Computed values

tetragonal K₂FeGeTe₄ (I4̄2m), Ga incorporated on the Fe sublattice, site fraction 1/4 by PBEsol (remark: doubtful: the moment doesn't fit the electron count, so bands are partly filled on this k-mesh) -> net magnetic moment of the simulation cell (spin only) 11.25 μB, largest local magnetic moment (spin contribution) 3.223 μB
Ba4SSe3 (R-3m) by r2SCAN -> cell volume per atom 35.8 Å^3/atom
rhombohedral Sc₄Pt₂PdCu (R3̄m), Ga incorporated on the Pt sublattice, site fraction 1/8 by HSE06 -> average DOS within approximately ±0.4 eV of the Fermi level 0.454 states/eV per atom
9R-barium ruthenate (R3̄m), Mg incorporated on the Ru sublattice (site 2 of 2), site fraction 1/6 by OFR2 (remark: doubtful: the average over energy may be far from the value at the Fermi level itself, and can even change the other way) -> average DOS within approximately ±0.4 eV of the Fermi level 0.600 states/eV per atom
monoclinic V₃Mo₃B₄ (C2), Nb incorporated on the vanadium sublattice (6-fold site), site fraction 1/9 by r2SCAN -> substitution energy E_sub 0.19 eV
rhombohedral RhAgF₆ (R3̄), Cu incorporated on the Ag sublattice, site fraction 1/4 by r2SCAN -> substitution energy E_sub -1.26 eV
orthorhombic La₅IrGa₂ (010) (Pbam), d_slab = 18.1 Å by r2SCAN -> workfunction 2.69 eV
tetragonal ZnSn₃Te₄ (P4/mmm) by PBEsol -> average DOS within approximately ±0.4 eV of the Fermi level 0.244 states/eV per atom